First-principles data

When TaBiPb2O6 (space group R-3) is calculated with r²SCAN, the volume is 15.1 Å³/atom.
We ran r²SCAN on NiMg11La (space group C2/m) and found that its absorption of a small sphere in water (400 to 700 nm) is 14 μm²/μm³ and its absorption of a small sphere in water (700 to 1350 nm) is 3.4 μm²/μm³.
We ran r²SCAN with spin–orbit coupling on C14H7NaO8 (space group P-1) and found that its valence spin splitting is 0.00 meV, its valence spin splitting coefficient α is 0.00 eV Å, its conduction spin splitting is 0.00 meV and its conduction spin splitting coefficient α is 0.00 eV Å.
When recoil-free γ-ray resonance absorption by antimony-121 in Bi2AuSr4Sb2 (space group C2/m) is calculated with r²SCAN+rVV10, the isomer shift against InSb (Sb) is 1.00 mm/s, the quadrupole coupling (Sb) is -8.98 mm/s, the field gradient Vzz (Sb) is 20.5 ×10²¹ V/m² and the field gradient's asymmetry (Sb) is 0.10.
We ran r²SCAN on AgPd3B (space group Amm2) and found that its shear modulus is 28.9 GPa, its Young's modulus is 81.6 GPa, its Poisson ratio is 0.41, its density is 10.3 g/cm³, its hydrostatic bulk modulus is 151 GPa and its universal anisotropy index is 0.88.
When C26H8F2N4S4 (space group P-1) is calculated with r²SCAN+rVV10, the distance to the next valence band is 0.27 eV.
When In6ScLa5 (space group Immm) is calculated with r²SCAN, the volume is 29.4 Å³/atom.
When PtNb2Se2S4 (space group C2/m) is calculated with r²SCAN+rVV10, the states at the Fermi level per eV per atom of its element (Pt 5d) is 0.10, the states at the Fermi level per eV per atom of its element (Nb 4d) is 0.29, the states at the Fermi level per eV per atom of its element (Se 4p) is 0.078 and the states at the Fermi level per eV per atom of its element (S 3p) is 0.054.
When CdGe2O5 (space group P-1) is calculated with r²SCAN with spin–orbit coupling, the valence spin splitting is 0.00 meV, the valence spin splitting coefficient α is 0.00 eV Å, the conduction spin splitting is 0.00 meV and the conduction spin splitting coefficient α is 0.00 eV Å.
When RuRb2F8 (space group C2/m) is calculated with r²SCAN, the formation energy is -2.25 eV/atom.
When Fe2MoGe3 (space group Pmc21) is calculated with r²SCAN, the formation energy is 0.01 eV/atom.
When OsLi7O6 (space group P1) is calculated with r²SCAN, the electron effective mass is 5.90 m_e.